Simulation summary

crystal & symmetry & functional & remark & mixing enthalpy with respect to Cm ScGa3O6 and Cm AlGa3O6 [meV atom⁻¹] \\
\hline
AlGa6O12Sc & P1, no. 1 & r2SCAN meta-GGA & doubtful: the cell and its end members may not have kept one structure & 5.613 \\